Q: What does r2SCAN give for the 121Sb Mössbauer parameters of monoclinic Pd$_8$Al$_2$Sb [No. 12]?
A: The isomer shift against InSb (Sb) is 1.43 mm/s, the quadrupole coupling (Sb) is 4.57 mm/s, the field gradient Vzz (Sb) is -10.4 ×10²¹ V/m² and the field gradient's asymmetry (Sb) is 0.27.

Q: What does r2SCAN give for tetragonal Li$_4$CdAl$_3$ [No. 115]?
A: The mean Bader charge (Li) is 0.85 e, the mean Bader charge (Cd) is -1.46 e and the mean Bader charge (Al) is -0.64 e.

Task: estimate the r2SCAN result for Ca3PtSn5 [P-62m].
Answer: nearest neighbours (Pt–Sn) 2.89 Å, nearest neighbours (Ca–Pt) 3.06 Å and nearest neighbours (Sn–Sn) 3.06 Å

Q: What does r2SCAN give for tetragonal CrMnNi$_2$ [No. 119]?
A: The mean Bader basin volume (Cr) is 10.8 Å³, the mean Bader basin volume (Mn) is 11.3 Å³ and the mean Bader basin volume (Ni) is 12.8 Å³.

Q: What does r²SCAN+U give for LaNiTeO6 [C2]?
A: The elastic constant (C46) is -25.2 GPa.

Task: estimate the r2SCAN result for monoclinic LiSrC$_3$O$_3$N$_3$ [No. 15].
Answer: gap slope with pressure -28.8 meV/GPa, calculated gap slope with log volume 1.68 eV, calculated least direct gap slope with log volume 1.92 eV and hydrostatic bulk modulus 58.2 GPa

Q: What does r2SCAN give for hexagonal Cr$_4$CP$_2$ [No. 189]?
A: The magnetic moment is 0.00 μB/atom.

Q: What does r2SCAN give for orthorhombic Tb$_2$Ni$_2$In [No. 65]?
A: The elastic constant (C11) is 117 GPa, the elastic constant (C12) is 70.1 GPa, the elastic constant (C13) is 75.2 GPa, the elastic constant (C22) is 132 GPa, the elastic constant (C23) is 55.4 GPa and the elastic constant (C33) is 112 GPa.

Q: What does r2SCAN give for tetragonal Sc$_3$Pd$_2$Zn [No. 123]?
A: The shear modulus is 44.2 GPa, the Young's modulus is 116 GPa, the Poisson ratio is 0.32, the density is 6.34 g/cm³, the hydrostatic bulk modulus is 106 GPa and the universal anisotropy index is 0.09.

Q: What does r²SCAN shifted to the HSE06 gap give for CaLa2TiO6 [R-3]?
A: The refractive index at long wavelengths is 2.09, the electronic permittivity is 4.35, the refractive index at 589 nm is 2.13, the birefringence at long wavelengths is 0.055, the birefringence at 589 nm is 0.057 and the Abbe number is 32.

Task: estimate the r2SCAN result for PrNiGa [Pnma].
Answer: colour CIELAB (L*) 78, colour CIELAB (a*) -2, colour CIELAB (b*) 3 and colour CIELAB (C*) 4

Task: estimate the HSE06 result for HgPd2PtO6 [Cmmm].
Answer: calculated least direct gap 0.32 eV, calculated band gap with spin-orbit coupling 0.15 eV and calculated least direct gap with spin-orbit coupling 0.15 eV